First-principles data

With PBEsol on HSE06 geometries, we obtain for the manganese interstitial in diamond cubic silicon (space group Fd3̄m, No. 227) (charge 0, spin 3/2, about C3v symmetry, nucleus: Si with 4 Si at 2.35 to 2.36 Å, 5.94 Å from the atom with the most spin, mean of 3 alike) (remark: the isotropic part lacks core polarization) an isotropic ²⁹Si hyperfine coupling a of 2.73 MHz and an axial ²⁹Si hyperfine coupling b (A∥ = a + 2b) of -0.28 MHz.
Calculations on a vacancy of Si in beta-Si3N4 (space group P63/m) (charge 0, spin 1, about Cs symmetry, nucleus: Si with 4 N at 1.70 to 1.74 Å, 1.7 Å from the atom with the most spin, mean of 2 alike) with DFT-HSE06 (remark: the isotropic part lacks core polarization) yield an isotropic ²⁹Si hyperfine coupling a of 16.0 MHz and an axial ²⁹Si hyperfine coupling b (A∥ = a + 2b) of -0.44 MHz.
With DD-PBE0 on HSE06 geometries, we obtain for B on Ge's site next to interstitial H in zinc-blende SiGe (space group F-43m) (an ordered alloy, charge -1, spin 1/2, about C3v symmetry, nucleus: Si with 1 H at 1.75 Å and 3 Ge at 2.37 Å, with the most spin) (remark: this charge is never the stable one; probably depends on the cell's size; the isotropic part lacks core polarization) an isotropic ²⁹Si hyperfine coupling a of -130 MHz and an axial ²⁹Si hyperfine coupling b (A∥ = a + 2b) of -26.5 MHz.
Calculations on the vacancy–carbon complex (Vac(Si)–C(Si)) in 4H-silicon carbide (space group P6₃mc, No. 186) (4H polytype, charge -1, spin 3/2, on the hexagonal site of Si and the quasi-cubic site of Si, about Cs symmetry, nucleus: Si with 4 C at 1.87 to 1.92 Å, 1.88 Å from the atom with the most spin, mean of 2 alike) with DFT-HSE06 (remark: the isotropic part lacks core polarization) yield an isotropic ²⁹Si hyperfine coupling a of 12.3 MHz and an axial ²⁹Si hyperfine coupling b (A∥ = a + 2b) of 0.28 MHz.